Computed values

Scandium substituting for zinc (ScZn) in stannite-type Cu₂ZnSiTe₄ (1 in 5) was studied in r²SCAN+D3(BJ) (remark: doubtful), where its substitution energy equals -0.7 eV.
Within rigid-ion Morse (force field), Ca₂MgO₃ (001) (Immm, No. 71) (14.6 Å film) is found to have a surface energy of 1.5 J/m2.
Within PBEsol, InGa₂AlP₂As₂ (Fmm2, No. 42) is found to have a bulk modulus of 73 GPa.
Within r2SCAN, aluminum substituting for titanium (AlTi) in delta′-dititanium nitride (I4₁/amd, No. 141) (5% Al) is found to have a density of states within about 0.4 eV of the Fermi level of 0.457 states/eV per atom.
Within HSE06, the (010) surface of TaMn2B4 (Immm) (7.8 Å film) (remark: doubtful) is found to have a work function of 4.8 eV.
Within HSE06, MgBeSnPbAs4 (I-4) is found to have a volume of 25 Å³/atom.
AgHg₂InSe₂S₂ (Fmm2, No. 42) was studied in PBEsol, where its formation energy equals -0.3 eV/atom.
Within r²SCAN+rVV10, bismuth substituting for tin (BiSn) in Pb₃SnO₆ (R3̄, No. 148) (1 in 4) is found to have a theoretical widest gap near the Fermi level of 0.742 eV and a theoretical gap between filled and empty levels of 0.000 eV.
A neutral B vacancy (next to 1 As and 3 P) in B3P2As (P3m1) (24-atom cell, from the pure elements) was studied in PBEsol, where its formation energy equals 3.2 eV.
Within HSE03, a neutral vanadium-on-titanium antisite defect in TiV₃ (Fm3̄m, No. 225) (32-atom cell) is found to have a density of states within about 0.4 eV of the Fermi level of 1.431 states/eV per atom.
KCdSbCl6 (P312) was studied in MACE-MPA-0 (machine-learned potential), where its formation energy equals -1.3 eV/atom.
Within LDA, molybdenum substituting for scandium (MoSc) in NiAs-type scandium monotelluride (1 in 24) (remark: doubtful: it includes the strain energy of another functional's geometry) is found to have a substitution energy of 3.5 eV.
A sheet of SnGeS3 (P21/c) (2 layers) was studied in rVV10, where its ionization energy equals 5.7 eV.
Within r2SCAN, Ti₃CoPd₂ (110) (P4/mmm, No. 123) (7.9 Å film) (remark: doubtful) is found to have a work function of 4.0 eV.
Within rev-vdW-DF2, an atomically thin sheet of Hf₃TaSe₈ (P2/m, No. 10) (1 layer) is found to have a formation energy of -1.2 eV/atom.
Within HSEsol, Sc₂SbS (112̄0) (R3m, No. 160) (7.4 Å film) (remark: doubtful: it includes the strain energy of another functional's geometry) is found to have a surface energy of 1.0 J/m2.
BaHCl₂ (P2/m, No. 10) was studied in r2SCAN, where its formation energy equals -2.2 eV/atom.
The (110) surface of Fe2PtAu (P4/mmm) (3.8 Å film) was studied in PBEsol, where its net magnetic moment equals 1.7 μB/atom.
The (001) surface of YZn3 (Pnma) (9.9 Å film) was studied in HSE06, where its density of states within about 0.2 eV of the Fermi level equals 0.521 states/eV per atom.
HfZrW₂C₄ (C2/m, No. 12) was studied in HSE12s, where its theoretical band gap equals 0.0 eV.
Within HSE06, the (110) surface of MgMnAu2 (Fm-3m) (4.5 Å film) is found to have a net magnetic moment of 1.2 μB/atom.
Within r²SCAN+SOC, a neutral Pt vacancy in Rh3Pt (P63/mmc) (24-atom cell) is found to have a density of states within about 0.4 eV of the Fermi level of 1.645 states/eV per atom.
Within r2SCAN, a neutral Co vacancy (site 11 of 11) in Co11Pd3Ni2 (Pm) (32-atom cell, from the pure elements) is found to have a formation energy of 1.4 eV.
Niobium substituting for uranium (NbU) in potassium monouranate (Cmmm, No. 65) (25% Nb) was studied in MS1, where its theoretical widest gap near the Fermi level equals 1.996 eV and its theoretical gap between filled and empty levels equals 0.194 eV.